DFT (r2SCAN) predicts that SrCaCe2As4 (P2/m) has a r2SCAN gap without SOC of 0.70 eV.

r²SCAN with spin–orbit coupling predicts that Y2MgSe4 spinel has a ΔSO of 0.39 eV, a spin splitting ΔEVB of 0.00 meV, an α (VB spin splitting) of 0.00 eV Å, a CB spin splitting of 0.00 meV and a conduction-band spin-splitting coefficient α of 0.00 eV Å.

r²SCAN+U predicts that BaNiRuO6 (C2) has a largest sphere-integrated spin magnetic moment of 0.96 Bohr magnetons.

DFT (r2SCAN) gives Ti3ZnAl (Cmcm) an average Bader charge of Ti of 0.59 e, an average Bader charge of Zn of -1.27 e and an average Bader charge of Al of -0.50 e.

r²SCAN+rVV10 gives C14H11NO (P21) a stiffness coefficient c44 of 2.6 GPa, a stiffness coefficient c55 of 3.4 GPa, a stiffness coefficient c66 of 2.6 GPa, a stiffness coefficient c15 of 0.5 GPa, a stiffness coefficient c25 of 2.9 GPa and a stiffness coefficient c35 of -0.3 GPa.

r²SCAN+rVV10 predicts that Na6MgBr8 (Fm-3m) has a formation energy from the elements of -1.78 eV atom⁻¹.

DFT (r2SCAN) gives Zr2CdIn (Cmmm) a mean Bader basin volume V_Bader of Zr of 18.4 Å³, a mean Bader basin volume V_Bader of Cd of 24.0 Å³ and a mean Bader basin volume V_Bader of In of 25.7 Å³.

DFT (r2SCAN) predicts that HfZr2Ni2Rh2As4 (Pm) has an electric field gradient (EFG) Vzz at hafnium nuclei of -12.0 ×10²¹ V/m², a ηQ(Hf) of 0.83, a magnitude of the Hf quadrupole coupling constant of 975 MHz and a Hf NQR frequency ν_NQR (highest line) of 193 MHz.